Simulation summary

[r2SCAN+SOC] In3Hf10Sb3 [#189], substitutional zinc impurity at the indium site, 1/6 substitution (remark: doubtful: it includes the strain energy of another functional's geometry): substitution energy = 0.0 eV